{"formula": "C12H8FeN10", "sg": "C2/m", "xc": "r2SCAN+rVV10", "vibrational free energy (50 K) [meV/atom]": 182, "vibrational free energy (100 K) [meV/atom]": 181, "vibrational free energy (200 K) [meV/atom]": 174, "vibrational free energy (298 K) [meV/atom]": 164, "vibrational free energy (600 K) [meV/atom]": 111, "vibrational free energy (1000 K) [meV/atom]": 0.0}
{"formula": "alpha-NaAlO2", "sg": "R-3m", "case": "at 300 K", "xc": "r²SCAN", "median speed (heat carriers along the worst direction) [km/s]": 4.2, "median lifetime (heat carriers along the worst direction) [ps]": 7.1}